At the PET-MAD-S 1.6 (machine-learned potential) level, monoclinic HgCu2GeTe2SSe (Cm) (uniaxially strained by -1.2% along [001]) (remark: without LO-TO splitting) shows a top zone-centre optical mode of 305 cm-1.

At the DFT-LDA level, tetragonal SnGe4C (I-4m2) (P = 1 GPa) (remark: without LO-TO splitting) shows a top zone-centre optical mode of 514 cm-1.

According to r2SCAN+rVV10, tetragonal Pt2MnMgSr (I-4m2) (remark: not the ground state) has a net magnetic moment μ of 0.9 Bohr magnetons per atom.

According to HSE, tetragonal InIr2W (P4/mmm) has a calculated VBM–CBM gap of 0.0 eV.

According to MACE-MPA-0 (machine-learned potential), tetragonal ScYSbAsO8 (I-4m2) has an elastic stiffness coefficient c44 of 56.37 GPa, a highest phonon frequency at q = 0 for the cell used in the calculation of 862.3 cm-1, a mixing enthalpy with respect to I-4m2 YScAs2O8 and I-4m2 YScSb2O8 of -7.577 meV per atom, a Poisson's ratio (Hill) of 0.324, a longitudinal sound velocity v_l (polycrystalline) of 6.762 km/s and an isotropic aggregate V_S of 3.447 km/s.

At the HSE level, trigonal Al3B3As4Sb2 (P3m1) (-1.5% isotropic strain within the (0001) plane) shows a calculated VBM–CBM gap of 0.0 eV.

According to PET-OMat-S (machine-learned potential), monoclinic AuAg2Ta3 (C2/m) has an E_form of 0.2 eV atom⁻¹.

According to GAM, monoclinic Pb4Se2TeS (Cm) has an average volume per atom of 34 Å3/atom.